At the r²SCAN+rVV10 level, neutral Sc on the Ni site in half-Heusler ScNiSb (24-atom cell) shows a computed energy of the lowest unoccupied state relative to the highest occupied state of 0.000 eV.

At the rev-vdW-DF2 level, a neutral Li interstitial in Mo2S3Te (P3m1) (36-atom cell) shows a computed energy of the lowest unoccupied state relative to the highest occupied state of 0.000 eV.